First-principles data

Mn3Co in P63/mmc, (0001) surface, 7.8 Å film | DFT (r2SCAN) | near-Fermi-level density of states (DOS, window half-width ≈ 0.2 eV): 1.243 states/eV per atom